Calculated properties

formula & system & method & remark & result \\
\hline
amorphous In-Ga oxide (In:Ga = 1:5) & O atom (bonded to 4 Ga at 1.96 to 2.19 Å), defect-free, quenched sample 3 & r²SCAN with semicore states & such values missed their lab check; a learned potential made the glass & ¹⁷O quadrupolar coupling constant C_Q -2.07 MHz \\
amorphous phase of In-Ga-Zn-O with 2:1:2 cation stoichiometry & O atom (bonded to 1 In, 1 Ga and 2 Zn at 1.85 to 2.23 Å), defect-free, quenched sample 6 & LAK on r²SCAN geometries & such values missed their lab check; a learned potential made the glass & ¹⁷O quadrupolar coupling constant C_Q -2.73 MHz \\
amorphous phase of In-Ga-Zn-O with 3:1:1 cation stoichiometry & O atom (bonded to 2 In and 1 Ga at 1.86 to 2.19 Å), defect-free, quenched sample 8 & r²SCAN with semicore states & such values missed their lab check; a learned potential made the glass & ¹⁷O quadrupolar coupling constant C_Q 5.30 MHz \\
amorphous GaZnO_x (Ga/Zn = 1/2) & O atom (bonded to 1 Ga and 3 Zn; 3.94 Å from the defect) at an O vacancy holding one H (charge +1; as H on metal; the missing O was bonded to 1 Ga and 3 Zn; nearest metals Ga at 1.8 Å, Zn at 2.3 Å, Zn at 2.4 Å, Zn at 2.5 Å and Zn at 3.6 Å) & HSE06 on r²SCAN geometries & such values missed their lab check; a learned potential made the glass & ¹⁷O quadrupolar coupling constant C_Q -2.77 MHz \\
amorphous phase of In-Ga-Zn-O with 3:2:1 cation stoichiometry & O atom (bonded to 3 In and 1 Ga; 3.10 Å from the defect) at an O vacancy holding one H (charge +1; as H on metal; the missing O was bonded to 4 In; nearest metals In at 2.0 Å, In at 2.2 Å, In at 2.2 Å, In at 2.3 Å and Ga at 3.3 Å) & r²SCAN & such values missed their lab check; a learned potential made the glass; the sign means little, as η is near 1 & ¹⁷O quadrupolar coupling constant C_Q 2.12 MHz; asymmetry parameter of the nuclear quadrupole interaction 0.94 \\
amorphous phase of In-Ga-Zn-O with 1:3:2 cation stoichiometry & O atom (neighbours Ga at 1.86 Å (which has 4 O), Ga at 1.92 Å (4 O), In at 2.12 Å (5 O); 2.67 Å from the defect) at an O vacancy holding one H (charge +1; as H on metal; the missing O was bonded to 2 In, 1 Ga and 1 Zn; nearest metals In at 2.0 Å, Zn at 2.1 Å, In at 2.4 Å, Ga at 3.0 Å and Ga at 3.3 Å) & HSE06 on r²SCAN geometries & such values missed their lab check; a learned potential made the glass & ¹⁷O quadrupolar coupling constant C_Q 4.49 MHz; asymmetry parameter of the nuclear quadrupole interaction 0.27 \\
amorphous InZnO_x (In/Zn = 5/1) & O atom (bonded to 3 In at 2.01 to 2.17 Å), defect-free, quenched sample 3 & r²SCAN with semicore states & such values missed their lab check; a learned potential made the glass & ¹⁷O quadrupolar coupling constant C_Q -3.63 MHz \\
amorphous In-Ga oxide (In:Ga = 3:1) & O atom (bonded to 1 In and 2 Ga; to 2 In and 1 Ga without the defect; 2.36 Å from the defect) at an O vacancy (charge +2; the missing O was bonded to 2 In and 1 Ga; nearest metals In at 2.3 Å, Ga at 2.3 Å, In at 2.4 Å, Ga at 3.2 Å and In at 3.4 Å) & r²SCAN & such values missed their lab check; a learned potential made the glass; includes a lasting rearrangement of the glass & ¹⁷O quadrupolar coupling constant C_Q 5.64 MHz; asymmetry parameter of the nuclear quadrupole interaction 0.56 \\
amorphous GaZnO_x (Ga/Zn = 5/1) & O atom (bonded to 2 Ga and 1 Zn; 3.88 Å from the defect) at interstitial H (charge +1; as a hydroxyl; nearest metals Ga at 2.4 Å, Ga at 2.5 Å, Ga at 2.7 Å, Ga at 3.1 Å and Ga at 3.4 Å) & LAK on r²SCAN geometries & such values missed their lab check; a learned potential made the glass; includes a lasting rearrangement of the glass & ¹⁷O quadrupolar coupling constant C_Q 5.54 MHz \\
amorphous GaZnO_x (Ga/Zn = 1/1) & O atom (bonded to 3 Ga; 3.77 Å from the defect) at interstitial H (charge -1; as a hydroxyl; nearest metals Zn at 2.2 Å, Ga at 2.5 Å, Zn at 2.5 Å, Zn at 2.7 Å and Ga at 3.0 Å) & HSE06 on r²SCAN geometries & such values missed their lab check; a learned potential made the glass; metals trap two of the electrons & ¹⁷O quadrupolar coupling constant C_Q 6.33 MHz \\
amorphous GaZnO_x (Ga/Zn = 2/1) & O atom (bonded to 2 Ga and 1 Zn; 3.13 Å from the defect) at an O vacancy (charge +2; the missing O was bonded to 2 Ga and 1 Zn; nearest metals Ga at 2.1 Å, Zn at 2.1 Å, Ga at 2.5 Å, Zn at 2.8 Å and Ga at 3.1 Å) & r²SCAN & such values missed their lab check; a learned potential made the glass; includes a lasting rearrangement of the glass & ¹⁷O quadrupolar coupling constant C_Q 5.29 MHz; asymmetry parameter of the nuclear quadrupole interaction 0.27 \\
amorphous InZnO_x (In/Zn = 1/5) & O atom (bonded to 1 In and 3 Zn; 2.87 Å from the defect) at two interstitial H from a split H2 (charge 0; as one H on metal and a hydroxyl; the metals nearest to either H are Zn at 1.7 Å, Zn at 1.7 Å, Zn at 2.3 Å, Zn at 2.4 Å and Zn at 2.6 Å) & r²SCAN & such values missed their lab check; a learned potential made the glass & ¹⁷O quadrupolar coupling constant C_Q 2.19 MHz; asymmetry parameter of the nuclear quadrupole interaction 0.85 \\
amorphous InGaO_x (In/Ga = 1/2) & O atom (bonded to 1 In and 2 Ga; 3.55 Å from the defect) at interstitial H (charge +1; as a hydroxyl; nearest metals Ga at 2.4 Å, In at 2.8 Å, Ga at 2.8 Å, In at 3.0 Å and Ga at 3.1 Å) & r²SCAN & such values missed their lab check; a learned potential made the glass & ¹⁷O quadrupolar coupling constant C_Q 5.41 MHz; asymmetry parameter of the nuclear quadrupole interaction 0.06 \\
amorphous InZnO_x (In/Zn = 1/2) & O atom (bonded to 3 In and 1 Zn; 3.52 Å from the defect) at an O vacancy (charge +2; the missing O was bonded to 4 Zn; nearest metals Zn at 2.0 Å, Zn at 2.1 Å, Zn at 2.3 Å, Zn at 2.5 Å and Zn at 3.5 Å) & HSE06 on r²SCAN geometries & such values missed their lab check; a learned potential made the glass; includes a lasting rearrangement of the glass & ¹⁷O quadrupolar coupling constant C_Q -2.56 MHz \\
amorphous In-Ga oxide (In:Ga = 2:1) & O atom (bonded to 4 In; 3.81 Å from the defect) at an O vacancy (charge 0; the missing O was bonded to 2 In and 1 Ga; nearest metals Ga at 1.6 Å, In at 2.0 Å, In at 2.6 Å, In at 3.1 Å and In at 3.4 Å) & r²SCAN & such values missed their lab check; a learned potential made the glass & ¹⁷O quadrupolar coupling constant C_Q -2.82 MHz; asymmetry parameter of the nuclear quadrupole interaction 0.44 \\
amorphous phase of In-Ga-Zn-O with 2:1:1 cation stoichiometry & O atom (bonded to 3 In and 1 Ga; to 2 In and 1 Ga without the defect; 2.16 Å from the defect) at an O vacancy (charge +2; the missing O was bonded to 1 In and 2 Ga; nearest metals Ga at 1.7 Å, Ga at 2.2 Å, In at 2.3 Å, Zn at 3.1 Å and In at 3.3 Å) & r²SCAN & such values missed their lab check; a learned potential made the glass; includes a lasting rearrangement of the glass & ¹⁷O quadrupolar coupling constant C_Q -1.54 MHz; asymmetry parameter of the nuclear quadrupole interaction 0.42 \\
amorphous InZnO_x (In/Zn = 2/1) & O atom (bonded to 3 In; 2.74 Å from the defect) at interstitial H (charge +1; as a hydroxyl; nearest metals In at 2.6 Å, In at 2.6 Å, In at 2.6 Å, In at 2.7 Å and Zn at 2.8 Å) & r²SCAN & such values missed their lab check; a learned potential made the glass; includes a lasting rearrangement of the glass & ¹⁷O quadrupolar coupling constant C_Q 4.93 MHz; asymmetry parameter of the nuclear quadrupole interaction 0.30 \\
am-In$_{2}$O$_{3}$ & O atom (bonded to 3 In; 3.06 Å from the defect) at an O vacancy (charge 0; the missing O was bonded to 4 In; nearest metals In at 1.9 Å, In at 2.1 Å, In at 2.3 Å, In at 2.8 Å and In at 3.9 Å) & r²SCAN & such values missed their lab check; a learned potential made the glass; the structure isn't a minimum in HSE06; it may ionize in a larger cell & ¹⁷O quadrupolar coupling constant C_Q 3.98 MHz; asymmetry parameter of the nuclear quadrupole interaction 0.48 \\
amorphous InGaZnO4 of low density (5.53 g/cm³) & O atom (bonded to 1 In, 1 Ga and 1 Zn; 2.83 Å from the defect) (the higher in coupling of 2 such) at an O vacancy holding two H (charge 0; as two H on metals; the missing O was bonded to 3 In and 1 Ga; nearest metals Ga at 1.9 Å, In at 2.3 Å, In at 2.4 Å, In at 2.8 Å and Zn at 3.3 Å) & HSE06 on r²SCAN geometries & such values missed their lab check; a learned potential made the glass; includes a lasting rearrangement of the glass; the sign means little, as η is near 1 & ¹⁷O quadrupolar coupling constant C_Q 4.22 MHz \\
amorphous GaZnO_x (Ga/Zn = 1/5) & O atom (bonded to 1 Ga and 2 Zn; 3.69 Å from the defect) at interstitial H (charge +1; as a hydroxyl; nearest metals Zn at 2.4 Å, Zn at 2.5 Å, Zn at 2.6 Å, Zn at 2.6 Å and Ga at 2.8 Å) & r²SCAN & such values missed their lab check; a learned potential made the glass & ¹⁷O quadrupolar coupling constant C_Q 4.92 MHz; asymmetry parameter of the nuclear quadrupole interaction 0.31 \\
amorphous phase of In-Ga-Zn-O with 1:2:1 cation stoichiometry & O atom (bonded to 1 In, 1 Ga and 2 Zn; 2.98 Å from the defect) at an O vacancy holding one H (charge +1; as H on metal; the missing O was bonded to 1 In, 1 Ga and 1 Zn; nearest metals Zn at 2.0 Å, Ga at 2.0 Å, In at 2.9 Å, Ga at 3.1 Å and Ga at 3.2 Å) & r²SCAN & such values missed their lab check; a learned potential made the glass & ¹⁷O quadrupolar coupling constant C_Q 3.02 MHz; asymmetry parameter of the nuclear quadrupole interaction 0.74 \\
amorphous phase of In-Ga-Zn-O with 10:1:1 cation stoichiometry & O atom (bonded to 3 In and 1 Zn; 2.86 Å from the defect) at an O vacancy with one H 3.6 Å away (charge -1; as H on metal; the missing O was bonded to 3 In and 1 Zn; the metals nearest to the vacant site are In at 1.7 Å, In at 2.0 Å, In at 2.3 Å, In at 3.5 Å and In at 3.9 Å) & HSE06 on r²SCAN geometries & such values missed their lab check; a learned potential made the glass; it may ionize in a larger cell; metals trap two of the electrons, and in HSE06 such forms are almost never as stable as charge +1 & ¹⁷O quadrupolar coupling constant C_Q 2.35 MHz \\
amorphous InZnO_x (In/Zn = 1/3) & O atom (bonded to 2 In and 1 Zn; to 3 In and 1 Zn without the defect; 3.22 Å from the defect) at an O vacancy (charge 0; the missing O was bonded to 2 In and 2 Zn; nearest metals In at 1.5 Å, In at 2.0 Å, Zn at 2.5 Å, Zn at 2.9 Å and Zn at 3.0 Å) & r²SCAN & such values missed their lab check; a learned potential made the glass; includes a lasting rearrangement of the glass & ¹⁷O quadrupolar coupling constant C_Q 3.69 MHz; asymmetry parameter of the nuclear quadrupole interaction 0.61 \\
amorphous phase of In-Ga-Zn-O with 1:3:6 cation stoichiometry & O atom (bonded to 2 Ga and 1 Zn; 2.97 Å from the defect) at an O vacancy (charge 0; the missing O was bonded to 1 Ga and 3 Zn; nearest metals Ga at 1.6 Å, Zn at 1.6 Å, Zn at 2.1 Å, Zn at 2.4 Å and Ga at 3.4 Å) & HSE06 on r²SCAN geometries & such values missed their lab check; a learned potential made the glass & ¹⁷O quadrupolar coupling constant C_Q 5.18 MHz \\